Task: estimate the DFT (LDA) result for Zr$_{2}$Pt$_{3}$Si$_{4}$ in Cmce, No. 64 (remark: doubtful: it includes the strain energy of another functional's geometry).
Answer: E$_{f}$ -0.9 eV atom⁻¹

Task: estimate the HISS result for the (001) surface of MgZnS2 in Pnma (6.9 Å film).
Answer: valence band maximum below the vacuum level 7.2 eV

Task: estimate the DFT-r2SCAN result for the (010) surface of GeSiC in Cm (9.9 Å film) (remark: doubtful: the cells may differ in a second way, such as a distortion that only some of them made, so their differences needn't come from the stated change).
Answer: work function Φ 4.8 eV

Q: What does rVV10 give for TaNbSn$_{2}$S$_{4}$Se$_{4}$ in P-1, No. 2?
A: The bulk modulus B is 37 GPa.